According to r2SCAN+rVV10, MnGeO2 (Cmc2_1) (-2% equibiaxial strain in (010)) has a first-shell Ge bond distance (max.) of 1.899 Å and a strain perpendicular to the (010) plane of 1.618 %.
At the DFT-HSE06 level, SrAg4Zn (P-6m2) shows a B_0 of 59 GPa.